Computed values

When LaInSe2 in P21 is calculated with PBE0, the computed band-gap energy is 1.13 eV. When Pb$_{2}$MgSnTe$_{4}$ in R3m (biaxial ε$_{∥}$ = -2%, (11$\bar{2}$0) plane) is calculated with HSE06 (remark: without LO-TO splitting), the ω$_{max}$(Γ) is 216 cm-1. When InHSe in P$\bar{1}$ is calculated with HSE06+D3(BJ), the frequency of the lowest Γ-point optical mode (negative values denote imaginary frequencies) is 40.06 cm-1. When Hf$_{7}$Ir in I4/mmm is calculated with HSE06, the ΔE$_{f}$ is -0.09 eV per atom. When YCoSi in P4/nmm is calculated with r²SCAN, the atomic volume is 17.3 Å³/atom. When CdHgSTe in Pmm2 (+0.8% biaxial strain in the (001) plane) is calculated with r²SCAN, the cell parameter a is 4.472 Å, the unit cell dimension b is 4.475 Å, the unit cell dimension c is 12.10 Å, the mass density is 6.484 g/cm³, the ⟨d$_{NN}$⟩ is 2.674 Å and the min. Cd–1NN distance is 2.574 Å. When SnHfS$_{4}$ in R3m is calculated with rVV10, the computed E$_{g}$^dir is 0.748 eV. We ran HSE06 on Mg$_{6}$AgZn in I4/mmm and found that its computed band-gap energy is 0.00 eV. We ran AM05 on ordered Sc$_{0.25}$Ga$_{0.25}$Al$_{0.5}$N in P$\bar{4}$2m (-4.5% strain applied along the [001] axis) and found that its energy relative to the unstrained structure is 7.867 meV atom⁻¹ and its uniaxial stress σ (positive in tension) is -4.281 GPa. When HgBe$_{2}$SSe$_{2}$ in P3m1 is calculated with GGA-PBEsol, the compression modulus is 68 GPa. We ran Stillinger-Weber (force field) on CdHg3STe3 in Amm2 (+0.8% biaxial strain in the (001) plane) and found that its atomic volume is 31.6 Å³/atom. We ran r²SCAN on Cd$_{2}$OTe in I$\bar{4}$2d (biaxial ε$_{∥}$ = +1.5%, (001) plane) (remark: without LO-TO splitting) and found that its ω$_{max}$(Γ) is 406 cm-1. When CrPb$_{2}$ in I4/mmm is calculated with LAK (remark: not the ground state), the ΔE$_{f}$ is 0.26 eV per atom. When Al2CrN3 in C2/m (on the lattice of Sc2CrN3) is calculated with GGA-PBEsol, the maximum zone-centre phonon frequency ω$_{max}$ of the modelled cell is 578.2 cm-1 and the largest single-site spin moment (m$_{max}$) is 2.604 Bohr magnetons. We ran r²SCAN on ordered In$_{0.25}$Ga$_{0.75}$P$_{0.75}$As$_{0.25}$ in Amm2 (ε = +1% along [001], all other strain components zero) and found that its energy relative to the unstrained structure is 0.843 meV atom⁻¹ and its uniaxial stress σ (positive in tension) is 1.212 GPa. We ran PBEsol+DMFT on Ti$_{3}$Ga in Pm$\bar{3}$n and found that its largest lasting magnetic moment of any d shell in the paramagnetic regime is 0.248 Bohr magnetons, its max. instantaneous d moment is 1.665 Bohr magnetons and its mass enhancement m*/m is 1.286. We ran r2SCAN+rVV10 on PdNi$_{2}$Sn in P4/mmm and found that its ΔE$_{f}$ is -0.24 eV per atom. We ran r²SCAN on NaAg3HfS4 in P-43m (+1.12% shear strain between [001] and [110]) and found that its ⟨d$_{NN}$⟩ is 2.519 Å, its min. S–1NN distance is 2.415 Å and its longest S bond length in the first coordination shell is 2.878 Å. When Fe$_{6}$BSiGe in P$\bar{6}$ is calculated with HSE06, the DOS within ~0.4 eV of E$_{F}$ is 0.268 states/eV per atom, the spin polarization P close to the Fermi level is -18.79 %, the largest single-site spin moment (m$_{max}$) is 2.749 Bohr magnetons and the E$_{mix}$ (ref. Fe$_{6}$BGe$_{2}$ and Fe$_{6}$BSi$_{2}$, both P$\bar{6}$2m) is -2.659 meV atom⁻¹. We ran r²SCAN on ScRh$_{3}$C in Pm$\bar{3}$m (remark: without LO-TO splitting) and found that its ω$_{max}$(Γ) is 402 cm-1. When ZrSi$_{5}$C$_{6}$ in R3 is calculated with GGA-PBEsol, the ΔE$_{f}$ is -0.15 eV per atom. We ran PBE0 on Lu$_{2}$Al$_{2}$GaN$_{5}$ in R$\bar{3}$m (-2.4% strain applied along the [1$\bar{1}$00] axis) and found that its computed E$_{g}$^dir is 3.710 eV. When VPt$_{2}$Se$_{4}$Te$_{2}$ in C2/m is calculated with rVV10, the compression modulus is 48 GPa. We ran r2SCAN-L on PbSnSSe in P2/m and found that its ΔE$_{f}$ is -0.54 eV per atom.